Computed values

Formula, Symmetry, Case, Theory, Result, observed
Pb6SSe5, C2/m, -0.5% biaxial strain in the (100) plane, HSE06, a-axis lattice constant 7.547 angstrom; b-axis lattice constant 12.96 angstrom; c-axis lattice parameter 7.482 angstrom; calculated density 8.032 g/cm^3; ⟨dNN⟩ 3.032 angstrom; shortest Se–X distance (X in the first shell) 3.058 angstrom, -
tetragonal MnS, I-4m2, -, GGA-PBEsol, a-axis lattice constant 3.835 angstrom; c-axis lattice parameter 5.222 angstrom; calculated density 3.762 g/cm^3; ⟨dNN⟩ 2.320 angstrom, MnS (cubic): density 3.99 g/cm³ (298 K)
orthorhombic LiInSSe, I212121, -1.5% uniaxial strain parallel to [100], r²SCAN, a-axis lattice constant 5.698 angstrom; b-axis lattice constant 5.932 angstrom; c-axis lattice parameter 11.54 angstrom; calculated density 3.963 g/cm^3; ⟨dNN⟩ 2.480 angstrom; shortest Se–X distance (X in the first shell) 2.547 angstrom, -
orthorhombic Sr3CaO4, Cmmm, -, r²SCAN, a-axis lattice constant 7.180 angstrom; b-axis lattice constant 10.14 angstrom; c-axis lattice parameter 3.587 angstrom; calculated density 4.663 g/cm^3; ⟨dNN⟩ 2.512 angstrom; mean bond length at the O site for 6-fold coordination 2.538 angstrom, -
tetragonal Ge5Si, I-4m2, -, r²SCAN, a-axis lattice constant 3.982 angstrom; c-axis lattice parameter 16.89 angstrom; calculated density 4.851 g/cm^3; ⟨dNN⟩ 2.431 angstrom, -
YMn2Al2C, P4/mmm, -, GGA-PBEsol, a-axis lattice constant 3.874 angstrom; c-axis lattice parameter 5.525 angstrom; calculated density 5.303 g/cm^3; ⟨dNN⟩ 2.241 angstrom; mean bond length at the Mn site for 2-fold coordination 1.937 angstrom, -
NbCoNiAl, F-43m, at 4.5 GPa, r²SCAN, a-axis lattice constant 5.917 angstrom; calculated density 7.617 g/cm^3; ⟨dNN⟩ 2.562 angstrom; shortest Al–X distance (X in the first shell) 2.562 angstrom; distance from Al to its farthest first-shell neighbor 2.562 angstrom; relative volume variation -2.274 %, -
monoclinic In4N2PAs, Pm, -, r²SCAN, a-axis lattice constant 6.469 angstrom; b-axis lattice constant 3.854 angstrom; c-axis lattice parameter 6.712 angstrom; calculated density 5.886 g/cm^3; ⟨dNN⟩ 2.284 angstrom; conventional-cell β 90.05 degrees, -
trigonal KNaCu2Se2, P-3m1, -, HSE06, a-axis lattice constant 4.170 angstrom; c-axis lattice parameter 8.920 angstrom; calculated density 4.292 g/cm^3; ⟨dNN⟩ 2.694 angstrom; shortest Na–X distance (X in the first shell) 3.117 angstrom; distance from Na to its farthest first-shell neighbor 3.155 angstrom, -
hexagonal LaRh2Zn3, P6/mmm, +2% uniaxial strain parallel to [1-100], r²SCAN, a-axis lattice constant 5.503 angstrom; c-axis lattice parameter 4.075 angstrom; calculated density 8.525 g/cm^3; ⟨dNN⟩ 2.667 angstrom; shortest Rh–X distance (X in the first shell) 2.576 angstrom; distance from Rh to its farthest first-shell neighbor 2.577 angstrom, -
monoclinic Sn7GeAs8Se8, P2, at a pressure of 1 GPa, r²SCAN+D3(BJ), a-axis lattice constant 5.339 angstrom; b-axis lattice constant 11.57 angstrom; c-axis lattice parameter 10.75 angstrom; calculated density 5.340 g/cm^3; ⟨dNN⟩ 2.485 angstrom; shortest As–X distance (X in the first shell) 2.447 angstrom, -
monoclinic NaH2I, P21/m, -, r²SCAN+D3(BJ), a-axis lattice constant 4.431 angstrom; b-axis lattice constant 4.460 angstrom; calculated density 2.698 g/cm^3; ⟨dNN⟩ 1.808 angstrom; conventional-cell β 91.66 degrees, -
trigonal CdIr2Sn2, P-3m1, -, r²SCAN, a-axis lattice constant 4.515 angstrom; c-axis lattice parameter 5.490 angstrom; calculated density 12.58 g/cm^3; ⟨dNN⟩ 2.687 angstrom; shortest Ir–X distance (X in the first shell) 2.662 angstrom; distance from Ir to its farthest first-shell neighbor 2.829 angstrom, -
tetragonal ReAlSi, P4/nmm, -, r²SCAN, a-axis lattice constant 3.175 angstrom; c-axis lattice parameter 8.040 angstrom; calculated density 9.886 g/cm^3; ⟨dNN⟩ 2.564 angstrom, -
ZrPd2, Fmmm, -, r²SCAN, a-axis lattice constant 4.868 angstrom; b-axis lattice constant 4.870 angstrom; c-axis lattice parameter 8.690 angstrom; calculated density 9.803 g/cm^3; ⟨dNN⟩ 2.814 angstrom; mean bond length at the Zr site for 10-fold coordination 2.838 angstrom, -
trigonal In2AlN3, P-3m1, at a pressure of 6 GPa, r²SCAN, a-axis lattice constant 3.122 angstrom; c-axis lattice parameter 7.740 angstrom; calculated density 7.592 g/cm^3; ⟨dNN⟩ 2.184 angstrom; shortest In–X distance (X in the first shell) 2.263 angstrom; distance from In to its farthest first-shell neighbor 2.291 angstrom, -